Computed values

[r2SCAN, with independent particles] Pd6Ag3Ge (P21/m, No. 11): film's extinction coefficient k at 248 nm = 1.76, film's refractive index n at 248 nm = 1.51
[r2SCAN with the gap of HSE06, with independent particles] LuCu2O4 (I41/a, No. 88): film's extinction coefficient k at 248 nm = 1.23, film's refractive index n at 248 nm = 1.86
[r2SCAN, with independent particles] In7Ge2 (P-31m): film's extinction coefficient k at 248 nm = 2.64, film's refractive index n at 248 nm = 0.24
[r2SCAN, with independent particles] Tl12Sb (Im-3, No. 204): film's extinction coefficient k at 248 nm = 2.09, film's refractive index n at 248 nm = 0.85
[r2SCAN, with independent particles] ε-CoSi: film's extinction coefficient k at 248 nm = 1.84, film's refractive index n at 248 nm = 3.31
[r2SCAN+rVV10, with independent particles] Na2HgPb (Cmcm, No. 63): film's extinction coefficient k at 248 nm = 1.64, film's refractive index n at 248 nm = 1.04
[r2SCAN with the gap of HSE06, with independent particles] Gd2(CN2)NBr (Cmmm, No. 65): film's extinction coefficient k at 248 nm = 0.71, film's refractive index n at 248 nm = 2.71
[r2SCAN, with independent particles] B2 ScMg (Pm-3m): film's extinction coefficient k at 248 nm = 1.94, film's refractive index n at 248 nm = 2.19